DFT results

the gas-phase reaction TeMe(NCO) → TeMe + NCO by ωB97M-V//PBE0-D3(BJ) (remark: not checked against measurements; spin-orbit coupling is treated only roughly) => bond dissociation enthalpy at 298 K 245.4 kJ/mol, Gibbs energy of reaction at 298 K and 1 bar 203 kJ/mol, Gibbs energy of reaction at 500 K and 1 bar 172 kJ/mol, Gibbs energy of reaction at 700 K and 1 bar 141 kJ/mol
gaseous Co(nacnac)2, nacnac: N,N'-dimethyl-2,4-pentanediiminato by ωB97M(2)//PBE0-D3(BJ) => energy of the broken-symmetry doublet relative to the quartet 12.6 kJ/mol